DFT results

According to DFT (PBEsol), Fe5Co2 (Fmmm) (+1.6% biaxial strain in the (001) plane) has a length of lattice vector a of 2.833 Å, a cell parameter along the b axis of 4.025 Å, a lattice constant c of 27.40 Å, a volumetric mass density of 8.440 g/cc, a mean nearest-neighbour (NN) spacing of 2.409 Å and a d_min(Fe–first shell) of 2.405 Å.

At the PBE+D3(BJ) level, HfSnSe4 (P2/m) (at 4 GPa) shows a length of lattice vector a of 5.720 Å, a cell parameter along the b axis of 3.694 Å, a lattice constant c of 6.544 Å, a volumetric mass density of 7.365 g/cc, a mean nearest-neighbour (NN) spacing of 2.658 Å and an avg. NN distance at the Sn site (6 neighbors) of 2.704 Å.

According to DFT (PBEsol), ZrSnSi2O8 (Immm) (-3% biaxial strain in the (001) plane) has a length of lattice vector a of 5.710 Å, a cell parameter along the b axis of 6.170 Å, a lattice constant c of 6.535 Å, a volumetric mass density of 5.685 g/cc, a mean nearest-neighbour (NN) spacing of 1.797 Å and a d_min(Zr–first shell) of 1.992 Å.

According to PBE+D3(BJ), MoReS2Se2 (P-6m2) (+0.5% uniaxial strain along [1-100]) has a length of lattice vector a of 3.167 Å, a lattice constant c of 12.50 Å, a volumetric mass density of 7.730 g/cc, a mean nearest-neighbour (NN) spacing of 2.468 Å, a d_min(Mo–first shell) of 2.404 Å and a distance from Mo to its farthest first-shell neighbor of 2.407 Å.

According to DFT (PBEsol), NdRh3C (Pm-3m) has a length of lattice vector a of 4.171 Å, a volumetric mass density of 10.64 g/cc, a mean nearest-neighbour (NN) spacing of 2.258 Å, a d_min(Nd–first shell) of 2.949 Å and a distance from Nd to its farthest first-shell neighbor of 2.949 Å.

According to DFT (PBE), ScPb2SbO6 (Fm-3m) has a length of lattice vector a of 8.189 Å, a volumetric mass density of 8.190 g/cc and a mean nearest-neighbour (NN) spacing of 2.190 Å. Experiment gives ScPb2SbO6 (Fm-3m) a = 8.105 Å (double perovskite).

According to DFT (PBE), ordered Sn0.1Ge0.9 (Cm) has a length of lattice vector a of 13.73 Å, a cell parameter along the b axis of 4.142 Å, a lattice constant c of 10.14 Å, a volumetric mass density of 5.112 g/cc, a mean nearest-neighbour (NN) spacing of 2.511 Å and a lattice parameter β (conventional cell) of 119.5 °.

According to DFT (PBE), WMoSiN (Pmm2) (+3% uniaxial strain along [010]) has a length of lattice vector a of 2.792 Å, a cell parameter along the b axis of 3.078 Å, a lattice constant c of 6.111 Å, a volumetric mass density of 10.18 g/cc, a mean nearest-neighbour (NN) spacing of 2.285 Å and a d_min(Mo–first shell) of 2.191 Å.